DFT results

| compound | space group | system | functional | mean radial displacement of the defect's first coordination shell (positive outward) [angstrom] | maximum displacement of a host atom from its unrelaxed position [angstrom] |
|---|---|---|---|---|---|
| anti-rutile Ti2N | - | V_N^×, cell size N_atoms = 24 | r2SCAN meta-GGA | 0.028 | 0.066 |
| ordered Mg0.5Cd0.5Se | R3m | V_Se^× (next to 3 Cd and 1 Mg), cell size N_atoms = 28 | r2SCAN meta-GGA | -0.328 | 0.632 |
| Hf2NbN3 | Immm | Nb_Hf^×, cell size N_atoms = 30 | DFT (PBEsol) | 0.032 | 0.093 |
| ordered W0.5Mo0.5S0.25Se1.75 | Pm | V_Se^× (site 4 of 7), cell size N_atoms = 24 | r2SCAN+D3(BJ) | -0.066 | 0.081 |